First-principles data

1. monoclinic HfO2, pair made of Sn replacing Hf and Nb replacing Hf, charge-state-specific ground-state geometry: r²SCAN (remark: the supercell may bias an open shell's anisotropy; not checked against measurements) slope of the defect formation energy versus biaxial strain in the (001) plane (tensile positive) for charge state 0 54 meV/%, slope of defect formation energy vs. axial tensile strain, uniaxial stress in the [100] direction, q = 0 5 meV/%